{"formula": "Zr6ON2", "sg": "Pnnm, No. 58", "xc": "DFT-r2SCAN", "second-order elastic constant C44 [GPa]": 96.1, "second-order elastic constant C55 [GPa]": 83.9, "second-order elastic constant C66 [GPa]": 80.2}
{"formula": "Co2Si(P2O7)2", "sg": "C2/c, No. 15", "xc": "r²SCAN+U", "average partial charge on cobalt by Bader partitioning [e]": 1.51, "average partial charge on silicon by Bader partitioning [e]": 3.38, "average partial charge on phosphorus by Bader partitioning [e]": 3.90, "average partial charge on oxygen by Bader partitioning [e]": -1.57}
{"formula": "Mg2TiNbN4", "sg": "P2/m", "xc": "DFT-r2SCAN", "second-order elastic constant C11 [GPa]": 495, "second-order elastic constant C12 [GPa]": 111, "second-order elastic constant C13 [GPa]": 86.2, "second-order elastic constant C22 [GPa]": 487, "second-order elastic constant C23 [GPa]": 92.0, "second-order elastic constant C33 [GPa]": 434}
{"formula": "C15H12ClN3O5", "sg": "P21, No. 4", "xc": "r²SCAN+rVV10", "V/N [A^3/atom]": 9.8}